Relaxed structures from a DFT study of Mo on Ag's site at the 1/2⟨110⟩ edge dislocation in Ag (Fm-3m)

They can include metastable forms and reference structures, such as a clean host or a free molecule. Learned potentials proposed many of the starting structures, and made any amorphous part.

The defect in the dipole's cell (Ag743Mo, net moment 1 μB), relaxed in PBEsol with the first 502 atoms held:
744
Lattice="44.7243 0 0 0.0742 28.0606 2.4825 0 0 9.93" pbc="T T T"
Ag 17.828 1.309 0.727
Ag 14.84 1.382 0.706
Ag 21.371 8.113 0.733
Ag 26.768 0.944 0.816
Ag 29.738 0.881 0.825
Ag 32.713 0.858 0.827
Ag 35.686 0.871 0.828
Ag 38.652 0.923 0.821
Ag 41.619 1.02 0.801
Ag 23.794 1.052 0.793
Ag 20.813 1.187 0.76
Ag 2.205 8.219 0.763
Ag 18.615 8.267 0.823
Ag 4.942 8.344 0.886
Ag 15.89 8.344 0.969
Ag 7.666 8.354 1.034
Ag 10.408 8.318 1.119
Ag 13.159 8.323 1.093
Ag 7.291 3.689 1.427
Ag 10.323 3.689 1.405
Ag 13.361 3.683 1.412
Ag 16.388 3.652 1.448
Ag 22.384 3.413 1.539
Ag 1.283 3.509 1.516
Ag 19.396 3.549 1.497
Ag 4.277 3.631 1.471
Ag 28.517 10.221 1.529
Ag 31.339 10.193 1.513
Ag 34.165 10.188 1.512
Ag 36.99 10.206 1.524
Ag 39.812 10.262 1.542
Ag 28.304 3.215 1.581
Ag 31.247 3.175 1.585
Ag 34.188 3.17 1.587
Ag 37.128 3.201 1.586
Ag 25.353 3.294 1.567
Ag 40.073 3.27 1.574
Ag 43.03 3.377 1.551
Ag 25.702 10.288 1.553
Ag 22.903 10.407 1.585
Ag 42.62 10.367 1.566
Ag 20.121 10.562 1.635
Ag 39.712 17.345 1.584
Ag 25.831 17.373 1.585
Ag 17.342 10.686 1.708
Ag 23.053 17.515 1.652
Ag 20.268 17.665 1.696
Ag 17.464 17.769 1.726
Ag 14.562 10.723 1.789
Ag 8.808 5.973 2.09
Ag 11.844 5.965 2.076
Ag 14.892 5.957 2.115
Ag 32.773 19.72 2.148
Ag 17.975 5.896 2.209
Ag 5.738 5.956 2.161
Ag 30.025 19.703 2.204
Ag 35.52 19.691 2.205
Ag 41.464 5.625 2.344
Ag 23.972 5.651 2.331
Ag 44.409 5.737 2.311
Ag 21.005 5.773 2.288
Ag 2.676 5.865 2.253
Ag 32.761 12.556 2.338
Ag 27.299 19.698 2.344
Ag 38.246 19.675 2.345
Ag 29.819 5.511 2.363
Ag 32.726 5.492 2.366
Ag 35.631 5.503 2.367
Ag 38.542 5.545 2.361
Ag 26.904 5.562 2.354
Ag 27.154 12.611 2.386
Ag 29.958 12.569 2.353
Ag 35.565 12.558 2.35
Ag 38.371 12.588 2.378
Ag 24.356 12.707 2.422
Ag 41.173 12.672 2.41
Ag 21.567 12.853 2.458
Ag 18.78 12.996 2.5
Ag 24.57 19.807 2.48
Ag 40.269 26.726 2.541
Ag 25.29 26.754 2.535
Ag 22.306 26.885 2.501
Ag 19.326 27.015 2.471
Ag 16.354 27.112 2.452
Ag 15.985 13.076 2.55
Ag 21.801 19.961 2.551
Ag 18.983 20.08 2.573
Ag 31.277 26.631 2.572
Ag 34.289 26.625 2.573
Ag 37.287 26.649 2.564
Ag 28.276 26.666 2.561
Ag 19.32 1.252 3.226
Ag 13.339 1.399 3.183
Ag 16.335 1.353 3.197
Ag 31.307 7.837 3.17
Ag 34.17 7.833 3.171
Ag 25.595 7.933 3.179
Ag 28.447 7.867 3.174
Ag 37.033 7.854 3.174
Ag 39.893 7.911 3.177
Ag 22.768 8.042 3.195
Ag 42.737 8.008 3.181
Ag 0.821 8.142 3.21
Ag 28.582 14.949 3.192
Ag 31.373 14.935 3.154
Ag 34.161 14.929 3.153
Ag 36.953 14.933 3.188
Ag 25.787 15.014 3.243
Ag 39.749 14.986 3.238
Ag 28.253 0.907 3.305
Ag 31.225 0.865 3.309
Ag 34.2 0.86 3.31
Ag 37.169 0.891 3.308
Ag 25.282 0.993 3.289
Ag 40.134 0.966 3.295
Ag 22.304 1.118 3.26
Ag 43.105 1.082 3.269
Ag 19.987 8.192 3.252
Ag 3.578 8.291 3.299
Ag 22.998 15.146 3.287
Ag 20.211 15.298 3.324
Ag 17.251 8.322 3.375
Ag 6.304 8.363 3.445
Ag 17.415 15.407 3.36
Ag 20.63 22.358 3.43
Ag 17.692 22.455 3.404
Ag 14.527 8.338 3.522
Ag 23.609 22.231 3.481
Ag 9.034 8.334 3.572
Ag 11.785 8.315 3.603
Ag 26.657 22.117 3.568
Ag 38.895 22.092 3.571
Ag 29.737 22.073 3.653
Ag 32.779 22.068 3.678
Ag 35.819 22.06 3.653
Ag 5.781 3.67 3.93
Ag 8.806 3.692 3.894
Ag 11.843 3.686 3.887
Ag 14.876 3.675 3.91
Ag 32.771 17.316 3.92
Ag 35.542 17.3 3.949
Ag 23.871 3.349 4.037
Ag 41.549 3.32 4.047
Ag 44.516 3.442 4.017
Ag 20.892 3.481 4.002
Ag 2.778 3.575 3.977
Ag 17.894 3.609 3.955
Ag 27.108 10.249 4.022
Ag 29.928 10.204 4.002
Ag 32.752 10.188 3.993
Ag 35.578 10.193 3.999
Ag 38.402 10.228 4.015
Ag 24.3 10.341 4.05
Ag 41.218 10.309 4.035
Ag 27.222 17.332 4.026
Ag 30.001 17.311 3.951
Ag 38.321 17.31 4.025
Ag 26.83 3.249 4.058
Ag 29.776 3.19 4.066
Ag 32.718 3.168 4.068
Ag 35.658 3.181 4.069
Ag 38.599 3.23 4.064
Ag 44.016 10.436 4.065
Ag 21.511 10.482 4.09
Ag 24.442 17.438 4.104
Ag 18.733 10.634 4.151
Ag 15.952 10.715 4.233
Ag 21.663 17.594 4.159
Ag 18.868 17.723 4.195
Ag 22.225 24.591 4.223
Ag 19.252 24.716 4.192
Ag 13.175 10.72 4.3
Ag 31.262 24.349 4.346
Ag 34.299 24.343 4.347
Ag 28.23 24.369 4.316
Ag 37.328 24.352 4.319
Ag 25.218 24.456 4.268
Ag 16.433 5.937 4.64
Ag 7.278 5.972 4.6
Ag 10.327 5.968 4.559
Ag 13.363 5.963 4.571
Ag 31.397 19.716 4.645
Ag 34.149 19.71 4.645
Ag 19.499 5.839 4.736
Ag 4.199 5.92 4.693
Ag 28.363 5.532 4.842
Ag 31.273 5.498 4.847
Ag 34.178 5.494 4.849
Ag 37.086 5.52 4.848
Ag 25.441 5.602 4.827
Ag 40.001 5.581 4.837
Ag 22.495 5.708 4.795
Ag 42.932 5.678 4.812
Ag 1.173 5.801 4.769
Ag 31.359 12.56 4.825
Ag 34.163 12.555 4.823
Ag 36.968 12.568 4.845
Ag 28.661 19.69 4.751
Ag 36.885 19.673 4.752
Ag 28.556 12.584 4.85
Ag 39.773 12.623 4.877
Ag 25.754 12.651 4.886
Ag 22.96 12.776 4.922
Ag 25.937 19.738 4.901
Ag 17.839 27.069 4.942
Ag 20.174 12.93 4.96
Ag 17.383 13.045 5.007
Ag 23.192 19.886 5.006
Ag 20.397 20.026 5.048
Ag 26.782 26.703 5.033
Ag 38.779 26.68 5.037
Ag 23.798 26.817 5.001
Ag 20.815 26.952 4.968
Ag 29.774 26.643 5.051
Ag 32.783 26.625 5.056
Ag 35.791 26.632 5.053
Ag 32.767 14.932 5.63
Ag 35.556 14.927 5.65
Ag 20.813 1.187 5.725
Ag 17.828 1.309 5.692
Ag 14.84 1.382 5.671
Ag 29.877 7.848 5.654
Ag 32.739 7.832 5.652
Ag 35.602 7.84 5.655
Ag 27.019 7.895 5.659
Ag 38.464 7.878 5.658
Ag 24.177 7.982 5.667
Ag 41.318 7.954 5.66
Ag 21.371 8.113 5.698
Ag 44.147 8.07 5.673
Ag 2.206 8.219 5.728
Ag 29.979 14.938 5.652
Ag 38.352 14.95 5.695
Ag 27.184 14.973 5.7
Ag 24.391 15.073 5.749
Ag 26.768 0.944 5.781
Ag 29.738 0.881 5.79
Ag 32.713 0.858 5.792
Ag 35.686 0.87 5.793
Ag 38.651 0.923 5.786
Ag 41.619 1.02 5.766
Ag 23.794 1.052 5.758
Ag 18.615 8.267 5.788
Ag 21.605 15.224 5.789
Ag 18.814 15.36 5.824
Ag 4.942 8.344 5.851
Ag 15.89 8.344 5.934
Ag 22.113 22.297 5.934
Ag 19.157 22.411 5.897
Ag 7.666 8.354 5.999
Ag 25.123 22.168 6.002
Ag 10.408 8.318 6.084
Ag 13.159 8.323 6.058
Ag 28.201 22.086 6.099
Ag 37.353 22.067 6.1
Ag 31.261 22.07 6.155
Ag 34.295 22.064 6.155
Ag 4.277 3.631 6.436
Ag 7.291 3.689 6.392
Ag 10.324 3.689 6.37
Ag 13.361 3.683 6.378
Ag 16.388 3.652 6.413
Ag 31.386 17.315 6.411
Ag 34.156 17.31 6.41
Ag 28.304 3.215 6.546
Ag 25.353 3.294 6.532
Ag 40.073 3.27 6.54
Ag 22.384 3.413 6.504
Ag 43.03 3.377 6.516
Ag 1.283 3.509 6.481
Ag 19.396 3.549 6.462
Ag 28.517 10.221 6.494
Ag 31.34 10.193 6.478
Ag 34.165 10.188 6.477
Ag 36.99 10.206 6.489
Ag 25.702 10.289 6.518
Ag 39.812 10.262 6.507
Ag 42.62 10.367 6.531
Ag 28.612 17.314 6.467
Ag 36.931 17.296 6.466
Ag 39.712 17.345 6.549
Ag 25.831 17.373 6.55
Ag 31.247 3.175 6.55
Ag 34.188 3.17 6.552
Ag 37.128 3.201 6.55
Ag 22.903 10.407 6.55
Ag 20.121 10.562 6.6
Ag 23.053 17.515 6.617
Ag 17.343 10.687 6.673
Ag 20.268 17.665 6.661
Ag 17.464 17.769 6.691
Ag 23.719 24.522 6.727
Ag 20.736 24.657 6.689
Ag 17.773 24.765 6.664
Ag 14.563 10.723 6.754
Ag 32.781 24.347 6.833
Ag 35.816 24.342 6.819
Ag 26.722 24.403 6.775
Ag 29.744 24.354 6.817
Ag 38.835 24.379 6.779
Ag 11.843 5.965 7.041
Ag 5.738 5.956 7.126
Ag 8.807 5.973 7.055
Ag 14.893 5.957 7.08
Ag 32.773 19.72 7.113
Ag 2.676 5.865 7.218
Ag 17.974 5.896 7.174
Ag 30.026 19.703 7.169
Ag 35.52 19.691 7.17
Ag 29.819 5.511 7.328
Ag 32.726 5.492 7.331
Ag 35.631 5.503 7.332
Ag 38.542 5.546 7.326
Ag 26.904 5.562 7.319
Ag 41.464 5.625 7.309
Ag 23.972 5.651 7.296
Ag 44.409 5.737 7.276
Ag 21.005 5.773 7.252
Ag 29.958 12.569 7.318
Ag 32.761 12.556 7.303
Ag 35.565 12.558 7.314
Ag 38.371 12.589 7.343
Ag 27.299 19.698 7.309
Ag 38.246 19.675 7.31
Ag 27.154 12.611 7.351
Ag 24.356 12.707 7.386
Ag 41.173 12.673 7.375
Ag 21.567 12.853 7.423
Ag 24.57 19.807 7.445
Ag 19.326 27.015 7.436
Ag 16.354 27.112 7.416
Ag 18.78 12.996 7.465
Ag 15.985 13.076 7.515
Ag 21.801 19.961 7.516
Ag 18.983 20.08 7.538
Ag 31.277 26.631 7.537
Ag 34.289 26.625 7.538
Ag 37.287 26.649 7.529
Ag 28.276 26.666 7.526
Ag 40.269 26.726 7.506
Ag 25.29 26.754 7.5
Ag 22.306 26.885 7.466
Ag 13.339 1.398 8.148
Ag 31.307 7.837 8.135
Ag 34.17 7.833 8.136
Ag 25.595 7.933 8.144
Ag 28.447 7.867 8.139
Ag 37.033 7.854 8.139
Ag 39.893 7.911 8.141
Ag 42.737 8.008 8.146
Ag 31.374 14.934 8.119
Ag 34.161 14.929 8.118
Ag 22.304 1.118 8.225
Ag 43.105 1.082 8.234
Ag 19.32 1.252 8.191
Ag 16.335 1.353 8.162
Ag 22.768 8.043 8.16
Ag 0.821 8.142 8.175
Ag 19.987 8.192 8.217
Ag 28.582 14.949 8.157
Ag 36.954 14.932 8.153
Ag 25.787 15.014 8.208
Ag 39.749 14.986 8.203
Ag 28.253 0.907 8.27
Ag 31.225 0.865 8.274
Ag 34.2 0.86 8.275
Ag 37.169 0.891 8.273
Ag 25.282 0.993 8.254
Ag 40.134 0.966 8.26
Ag 3.578 8.291 8.264
Ag 17.251 8.322 8.34
Ag 22.998 15.146 8.252
Ag 20.211 15.298 8.289
Ag 17.414 15.407 8.325
Ag 6.304 8.363 8.41
Ag 23.609 22.231 8.445
Ag 20.63 22.358 8.395
Ag 17.692 22.455 8.369
Ag 9.034 8.333 8.537
Ag 14.527 8.338 8.487
Ag 26.657 22.117 8.533
Ag 38.895 22.092 8.536
Ag 11.785 8.315 8.568
Ag 29.736 22.073 8.618
Ag 32.778 22.068 8.644
Ag 35.819 22.06 8.618
Ag 2.778 3.575 8.942
Ag 17.894 3.609 8.92
Ag 5.782 3.67 8.895
Ag 8.805 3.692 8.86
Ag 11.843 3.686 8.852
Ag 14.877 3.675 8.874
Ag 30 17.311 8.915
Ag 32.771 17.316 8.884
Ag 35.542 17.3 8.913
Ag 26.83 3.249 9.023
Ag 29.776 3.19 9.031
Ag 32.718 3.168 9.033
Ag 35.658 3.181 9.034
Ag 38.599 3.23 9.029
Ag 23.871 3.349 9.002
Ag 41.55 3.319 9.012
Ag 44.516 3.442 8.982
Ag 20.893 3.481 8.967
Ag 27.108 10.249 8.987
Ag 29.928 10.204 8.967
Ag 32.752 10.188 8.958
Ag 35.578 10.193 8.964
Ag 38.402 10.228 8.98
Ag 24.3 10.341 9.015
Ag 41.218 10.309 9
Ag 44.016 10.436 9.03
Ag 27.222 17.332 8.99
Ag 38.321 17.309 8.989
Ag 21.51 10.483 9.055
Ag 18.732 10.634 9.116
Ag 24.442 17.438 9.068
Ag 21.663 17.594 9.123
Ag 15.952 10.715 9.198
Ag 18.868 17.723 9.159
Ag 25.218 24.456 9.233
Ag 22.225 24.591 9.188
Ag 19.252 24.716 9.157
Ag 13.175 10.721 9.265
Ag 31.262 24.349 9.311
Ag 34.3 24.343 9.312
Ag 28.231 24.369 9.281
Ag 37.328 24.352 9.284
Ag 10.328 5.968 9.524
Ag 13.363 5.963 9.535
Ag 16.434 5.937 9.606
Ag 7.278 5.973 9.566
Ag 31.397 19.716 9.609
Ag 34.149 19.71 9.609
Ag 1.173 5.801 9.734
Ag 19.5 5.839 9.701
Ag 4.199 5.92 9.658
Ag 28.661 19.69 9.715
Ag 36.885 19.673 9.716
Ag 28.363 5.532 9.807
Ag 31.273 5.498 9.812
Ag 34.178 5.494 9.814
Ag 37.086 5.52 9.813
Ag 25.441 5.602 9.792
Ag 40.001 5.581 9.802
Ag 22.495 5.708 9.76
Ag 42.932 5.678 9.777
Ag 28.556 12.584 9.816
Ag 31.36 12.56 9.79
Ag 34.163 12.555 9.788
Ag 36.968 12.568 9.81
Ag 39.773 12.623 9.842
Ag 25.754 12.651 9.851
Ag 22.961 12.776 9.887
Ag 20.174 12.93 9.925
Ag 25.937 19.739 9.865
Ag 20.815 26.952 9.932
Ag 17.839 27.069 9.906
Ag 17.383 13.045 9.972
Ag 23.192 19.886 9.97
Ag 20.397 20.026 10.012
Ag 29.774 26.643 10.015
Ag 32.783 26.625 10.02
Ag 35.791 26.632 10.017
Ag 26.782 26.703 9.997
Ag 38.779 26.68 10.001
Ag 23.798 26.817 9.965
Ag 29.877 7.848 10.619
Ag 32.739 7.832 10.617
Ag 35.602 7.84 10.62
Ag 27.019 7.895 10.624
Ag 38.464 7.878 10.623
Ag 24.177 7.982 10.632
Ag 41.318 7.954 10.625
Ag 44.147 8.07 10.638
Ag 29.979 14.938 10.616
Ag 32.767 14.932 10.595
Ag 35.557 14.928 10.613
Ag 38.352 14.95 10.66
Ag 27.184 14.973 10.664
Ag 24.391 15.073 10.713
Ag 21.605 15.224 10.753
Ag 18.814 15.36 10.788
Ag 22.113 22.297 10.898
Ag 19.158 22.411 10.861
Ag 25.123 22.168 10.966
Ag 28.2 22.085 11.064
Ag 31.261 22.07 11.119
Ag 34.295 22.064 11.119
Ag 37.354 22.067 11.065
Ag 28.612 17.314 11.432
Ag 31.387 17.315 11.375
Ag 34.156 17.31 11.374
Ag 36.93 17.296 11.43
Ag 17.773 24.765 11.628
Ag 26.722 24.403 11.739
Ag 38.835 24.379 11.743
Ag 23.719 24.522 11.691
Ag 20.736 24.657 11.653
Ag 32.781 24.346 11.797
Ag 35.816 24.342 11.783
Ag 29.744 24.354 11.781
Ag 2.853 1.276 0.74
Ag 5.831 1.371 0.712
Ag 8.821 1.405 0.7
Ag 11.835 1.408 0.7
Ag 44.593 1.15 0.773
Ag 0.684 10.511 1.604
Ag 3.463 10.662 1.666
Ag 6.243 10.736 1.747
Ag 42.49 17.479 1.653
Ag 0.551 17.631 1.696
Ag 3.349 17.745 1.725
Ag 6.17 17.836 1.728
Ag 14.645 17.823 1.748
Ag 9.019 10.732 1.815
Ag 11.79 10.716 1.832
Ag 8.999 17.841 1.758
Ag 11.821 17.845 1.76
Ag 43.965 12.809 2.443
Ag 7.436 27.148 2.447
Ag 10.41 27.179 2.445
Ag 13.383 27.161 2.446
Ag 2.026 12.958 2.48
Ag 4.818 13.071 2.525
Ag 40.979 19.775 2.481
Ag 43.25 26.847 2.509
Ag 1.502 26.983 2.479
Ag 4.474 27.084 2.457
Ag 7.613 13.109 2.575
Ag 10.405 13.103 2.603
Ag 13.192 13.099 2.594
Ag 43.749 19.925 2.557
Ag 1.842 20.052 2.569
Ag 4.699 20.141 2.562
Ag 7.538 20.189 2.564
Ag 10.409 20.202 2.577
Ag 13.272 20.192 2.585
Ag 16.133 20.155 2.579
Ag 1.36 1.217 3.239
Ag 4.341 1.33 3.21
Ag 7.324 1.394 3.189
Ag 10.328 1.411 3.181
Ag 42.54 15.107 3.281
Ag 0.603 15.261 3.317
Ag 3.395 15.386 3.349
Ag 6.198 15.46 3.38
Ag 9.003 15.479 3.406
Ag 11.806 15.478 3.413
Ag 14.612 15.459 3.394
Ag 0.199 22.324 3.434
Ag 3.138 22.428 3.406
Ag 6.052 22.504 3.4
Ag 8.957 22.534 3.389
Ag 11.864 22.539 3.388
Ag 14.774 22.514 3.39
Ag 41.942 22.197 3.484
Ag 2.074 10.59 4.116
Ag 41.101 17.404 4.104
Ag 4.853 10.709 4.187
Ag 43.88 17.556 4.161
Ag 1.95 17.695 4.195
Ag 4.761 17.793 4.208
Ag 7.582 17.839 4.226
Ag 10.407 17.848 4.243
Ag 13.234 17.837 4.239
Ag 16.056 17.801 4.221
Ag 43.33 24.555 4.23
Ag 1.578 24.682 4.196
Ag 4.53 24.781 4.181
Ag 7.472 24.842 4.173
Ag 16.297 24.804 4.174
Ag 10.411 24.864 4.166
Ag 13.352 24.852 4.17
Ag 7.633 10.738 4.268
Ag 10.405 10.721 4.314
Ag 40.338 24.427 4.272
Ag 42.57 12.735 4.908
Ag 0.634 12.888 4.943
Ag 39.611 19.711 4.902
Ag 2.989 27.04 4.95
Ag 5.954 27.13 4.931
Ag 14.869 27.143 4.929
Ag 8.922 27.17 4.928
Ag 11.894 27.171 4.927
Ag 3.422 13.023 4.984
Ag 6.216 13.092 5.034
Ag 42.357 19.85 5.01
Ag 41.759 26.783 5.007
Ag 44.741 26.914 4.976
Ag 9.009 13.108 5.075
Ag 11.797 13.104 5.086
Ag 14.588 13.091 5.057
Ag 0.43 19.993 5.052
Ag 3.261 20.101 5.059
Ag 17.56 20.122 5.059
Ag 6.118 20.168 5.061
Ag 8.98 20.198 5.064
Ag 11.838 20.2 5.066
Ag 14.703 20.178 5.064
Ag 44.594 1.15 5.737
Ag 2.852 1.275 5.706
Ag 5.831 1.368 5.679
Ag 8.822 1.404 5.666
Ag 11.835 1.408 5.664
Ag 41.147 15.038 5.744
Ag 43.933 15.184 5.782
Ag 1.998 15.329 5.818
Ag 4.796 15.431 5.845
Ag 16.013 15.439 5.861
Ag 7.601 15.475 5.875
Ag 10.405 15.48 5.898
Ag 13.209 15.471 5.888
Ag 43.439 22.262 5.938
Ag 1.671 22.38 5.9
Ag 4.596 22.466 5.886
Ag 7.506 22.519 5.878
Ag 10.411 22.54 5.869
Ag 13.319 22.531 5.871
Ag 16.231 22.489 5.878
Ag 40.428 22.137 6.006
Ag 0.684 10.512 6.568
Ag 3.464 10.66 6.631
Ag 42.49 17.478 6.619
Ag 6.243 10.733 6.714
Ag 0.551 17.631 6.662
Ag 3.355 17.75 6.686
Ag 6.17 17.814 6.698
Ag 8.993 17.846 6.72
Ag 11.821 17.845 6.725
Ag 14.646 17.823 6.714
Ag 41.836 24.488 6.732
Ag 0.095 24.62 6.694
Ag 3.055 24.738 6.67
Ag 6.002 24.815 6.655
Ag 14.825 24.833 6.653
Ag 8.942 24.859 6.652
Ag 11.88 24.861 6.651
Ag 9.019 10.731 6.78
Ag 11.791 10.717 6.796
Ag 43.964 12.809 7.407
Ag 2.025 12.956 7.446
Ag 40.978 19.775 7.447
Ag 1.502 26.982 7.446
Ag 4.474 27.085 7.421
Ag 7.436 27.149 7.411
Ag 10.409 27.177 7.41
Ag 13.382 27.162 7.41
Ag 4.819 13.071 7.489
Ag 7.613 13.11 7.539
Ag 43.749 19.926 7.518
Ag 1.842 20.051 7.546
Ag 13.271 20.193 7.546
Ag 16.132 20.155 7.544
Ag 43.251 26.848 7.473
Ag 10.406 13.101 7.569
Ag 13.192 13.1 7.558
Ag 4.697 20.138 7.557
Ag 7.538 20.185 7.559
Ag 10.409 20.202 7.555
Ag 10.326 1.409 8.145
Ag 1.362 1.214 8.202
Ag 4.341 1.329 8.174
Ag 7.324 1.393 8.153
Ag 42.541 15.108 8.247
Ag 0.603 15.26 8.284
Ag 3.397 15.388 8.313
Ag 6.198 15.462 8.346
Ag 9.003 15.481 8.372
Ag 11.807 15.477 8.379
Ag 14.61 15.461 8.359
Ag 41.946 22.197 8.449
Ag 0.199 22.324 8.4
Ag 3.129 22.432 8.37
Ag 6.054 22.482 8.372
Ag 8.965 22.539 8.351
Ag 11.864 22.539 8.354
Ag 14.773 22.514 8.356
Ag 2.074 10.59 9.081
Ag 41.104 17.405 9.069
Ag 43.884 17.558 9.127
Ag 4.532 24.776 9.142
Ag 7.471 24.835 9.134
Ag 16.298 24.804 9.14
Ag 10.412 24.866 9.135
Ag 13.354 24.853 9.132
Ag 4.853 10.711 9.153
Ag 7.633 10.74 9.234
Ag 1.954 17.696 9.158
Ag 4.768 17.806 9.181
Ag 10.404 17.848 9.207
Ag 13.231 17.838 9.204
Ag 16.054 17.802 9.186
Ag 7.574 17.854 9.199
Ag 40.337 24.426 9.238
Ag 43.328 24.556 9.193
Ag 1.576 24.684 9.165
Ag 10.405 10.721 9.28
Ag 42.57 12.735 9.873
Ag 0.633 12.886 9.908
Ag 3.422 13.026 9.949
Ag 39.607 19.709 9.867
Ag 44.739 26.916 9.941
Ag 2.992 27.035 9.915
Ag 5.955 27.123 9.897
Ag 14.87 27.142 9.894
Ag 8.919 27.164 9.893
Ag 11.896 27.173 9.892
Ag 6.216 13.098 9.998
Ag 9.008 13.111 10.04
Ag 14.589 13.091 10.022
Ag 42.352 19.851 9.974
Ag 0.422 19.994 10.017
Ag 3.278 20.1 10.024
Ag 17.563 20.122 10.023
Mo 6.116 20.165 10.024
Ag 8.961 20.198 10.029
Ag 11.845 20.2 10.031
Ag 14.707 20.178 10.029
Ag 41.759 26.784 9.972
Ag 11.798 13.101 10.051
Ag 41.146 15.038 10.707
Ag 43.932 15.183 10.749
Ag 1.997 15.329 10.78
Ag 4.797 15.436 10.812
Ag 16.014 15.439 10.824
Ag 7.6 15.48 10.842
Ag 4.608 22.452 10.84
Ag 7.496 22.505 10.835
Ag 10.408 22.54 10.836
Ag 13.316 22.53 10.836
Ag 16.231 22.489 10.842
Ag 10.406 15.479 10.859
Ag 13.21 15.47 10.856
Ag 43.44 22.261 10.903
Ag 1.673 22.38 10.865
Ag 40.428 22.136 10.969
Ag 3.058 24.735 11.633
Ag 6.002 24.812 11.619
Ag 14.823 24.832 11.617
Ag 8.94 24.857 11.616
Ag 11.881 24.863 11.615
Ag 41.837 24.487 11.697
Ag 0.094 24.621 11.659
